Computed values

Ga$_{4}$InP$_{5}$ (space group I-4m2); r²SCAN; hole mass (harmonic mean over directions): 0.236 m_e
InZn$_{3}$Ag$_{3}$ (0001) (space group P6$_{3}$/m), 7.0 Å thick layer; HSE12s (remark: doubtful: it includes the strain energy of another functional's geometry); surface energy: 0.67 J/m²
MoV$_{3}$ (space group Cmcm); r²SCAN+D3(BJ); volume: 13.5 Å³ per atom
Ga$_{3}$PtFe$_{2}$U$_{3}$ (space group P-6); r²SCAN (remark: doubtful: the cell isn't fully relaxed); net moment: 0.40 μB per atom
CuScGe (space group P-62m), indium-for-germanium substitution (next to 6 Cu and 3 Sc), 5.56% In doping; r²SCAN; density of states within about 0.4 eV of the Fermi level: 0.223 states/eV per atom
In$_{3}$PdRh$_{2}$Mg$_{3}$ (space group P-62m); SCAN+rVV10; density of states within about 0.4 eV of the Fermi level: 0.422 states/eV per atom
PtTe (space group P42/mmc), (101) surface, 6.8 Å film; HSE; work function: 5.23 eV
Cd$_{3}$S$_{2}$Se (space group Fdd2); HSE (remark: doubtful: it includes the strain energy of another functional's geometry); energy of formation: -0.78 eV per atom
La3ScO6 (space group Amm2), (010) surface, 18.7 Å film; r²SCAN+D3(BJ); electron affinity: 1.44 eV
Re$_{2}$NiO$_{8}$ (space group P-3m1), two-dimensional structure, 2L; HSE; largest spin moment on one atom: 1.751 μB
Ti$_{2}$CuO$_{5}$ (space group C2/c), neutral titanium self-interstitial, 32-atom supercell; GGA-PBEsol; net spin moment of the cell: 0.000 μB; largest spin moment on one atom: 0.000 μB
AgNbZr$_{2}$ (110) (space group P4/mmm), 7.2 Å thick layer; HSE; density of states within about 0.2 eV of the Fermi level: 1.119 states/eV per atom